At the DFT-LDA level, K$_2$TeBrF$_6$ (Fm-3m, cubic) (at p = 4 GPa) shows a volume of 19.0 Å³/atom.
According to PET-OMat-S (machine-learned potential), a sheet of SnZnPCl has a ΔE$_f$ of -0.22 eV/atom.
According to DFT (r2SCAN), Li3Ni3TiO8 (C2/c) has a max. atomic spin moment m$_s$ of 1.630 μB.
At the SCAN level, NaNbO$_2$ (R-3m, rhombohedral) shows a theoretical band gap of 0.00 eV.
At the DFT (PBE) level, VNbN$_2$ (P3m1, trigonal) shows a crystal density of 5.965 g/cc, an avg. NN distance r$_{NN}$ of 1.910 Å, a unit-cell parameter a of 3.107 Å, a unit-cell edge length c of 5.722 Å and a ⟨d⟩ from the V site to its 4 NNs of 1.917 Å.
At the revTPSS level, Ta$_2$NbN$_3$ (Cm, monoclinic) shows a volume of 10.9 Å³/atom.
At the DFT (PBEsol) level, Ta$_6$O$_{13}$ (C2/m, monoclinic) ((001) in-plane biaxial strain of +1.6%) shows a N(E) within ~0.4 eV of E$_F$ of 0.269 states/eV per atom, an energy difference ΔE with respect to the unstrained lattice of 8.847 meV atom⁻¹ and an average in-plane normal stress (+ tensile, − compressive) of 6.343 GPa.
According to DFT (PBE), Pb$_5$HgTe$_6$ (P-6m2, hexagonal) has a volume of 42.4 Å³/atom.